{"compound": "InN", "space_group": "P6_3mc, No. 186", "system": "wurtzite structure, in shear on (0001) along [2-1-10], other stresses relaxed", "method": "r2SCAN", "effective elastic constant of the slowest sound wave at shear strain γ = 24.5% [GPa]": 9.1}
{"compound": "amorphous In-Ga-Zn oxide (In:Ga:Zn = 3:1:1)", "system": "O atom (bonded to 2 In and 1 Ga at 1.89 to 2.18 Å), defect-free, quenched sample 5", "method": "LAK on r2SCAN geometries", "remark": "such values missed their lab check; a learned potential made the glass", "NQCC C_Q for ¹⁷O [MHz]": 3.23}
{"compound": "beta-N4Si3", "system": "technetium dopant on a silicon site (Tc_Si), net spin 2 μB at charge -5 and 1 μB at charge -6", "method": "r2SCAN", "remark": "an unsure charge correction", "configuration coordinate displacement ΔQ for the -5/-6 transition [amu^½ Å]": 1.36, "maximum displacement of any atom between the q = -5 and q = -6 geometries [angstrom]": 0.09}
{"compound": "gas-phase reaction Si(CH3)3(N(CH3)2) + SiCl(OSiH3)3 → SiCl(CH3)3 + Si(OSiH3)3(N(CH3)2)", "system": "second reactant: a molecular model of a chloride; surface modeled: silica", "method": "ωB97M-V//ωB97X-D3(BJ)", "remark": "not checked against measurements", "reaction Gibbs energy ΔrG at 100 °C and 1 bar [kJ mol⁻¹]": -26.9, "reaction Gibbs energy ΔrG at 200 °C and 1 bar [kJ mol⁻¹]": -26.4, "reaction Gibbs energy ΔrG at 300 °C and 1 bar [kJ mol⁻¹]": -26.1, "reaction Gibbs energy ΔrG at 400 °C and 1 bar [kJ mol⁻¹]": -25.8}
{"compound": "Pt monomer at an A step (square microfacet) on Cu(111)", "method": "transition-state theory on RPBE with r2SCAN+rVV10's prefactor", "remark": "the same calculation in r2SCAN+rVV10 missed its lab check on barriers; the adatom is metastable, as it's lower once it enters or rearranges the surface; only a scale, as the barrier is under 3 kT", "terrace hopping rate per path at 25 °C [s⁻¹]": 6.9e+10, "terrace hopping rate per path at 100 °C [s⁻¹]": 1.2e+11, "terrace hopping rate per path at 250 °C [s⁻¹]": 2.5e+11, "terrace hopping rate per path at 400 °C [s⁻¹]": 3.6e+11}
{"compound": "conversion of surface-bound SiCl3N(C(CH3)(NCH(CH3)2))(CH(CH3)2) to surface-bound SiCl2N(C(CH3)(NCH(CH3)2))(CH(CH3)2) plus one chlorine adatom on the cobalt/silicon-terminated (110) face of CoSi2", "method": "r2SCAN+rVV10//rev-vdW-DF2", "remark": "the same calculation in rev-vdW-DF2 missed its lab check; a lower, chelated state may have been missed", "activation energy from the adsorbed reactant [eV]": 0.74}
{"compound": "glassy As2Se3", "system": "reaction As-As + H2 → As-H + H-As of one molecule with one As-As bond, at one 2.54 Å bond picked as typical, with the attacked As bonded to 2 Se and 1 As, and the leaving As to 2 Se and 1 As at angles of 86° and 96° to the bond", "method": "r2SCAN+rVV10", "remark": "this method missed its lab check on reaction energies; a learned potential made the glass", "reaction energy relative to the gas-phase molecule and the pristine glass (negative = exothermic) [eV]": 0.39}
{"compound": "surface reaction Si2H6(ads) → 2 SiH3(ads) on Mo(321) with (CH3)3CN preadsorbed at a coverage of 3.0 nm⁻²", "system": "1.67 nm² cell", "method": "RPBE//rev-vdW-DF2", "remark": "the layer has a lower arrangement that the search missed; the layer rearranges into a higher form than its reference, and a lower one may exist; the search may have missed a lower arrangement of the layer; the path may rise further; only an estimate, as no saddle converged; further bonds break past the saddle", "ETS − E(separately adsorbed products) [eV]": 3.72, "apparent activation energy relative to the gas-phase reactant [eV]": 0.17}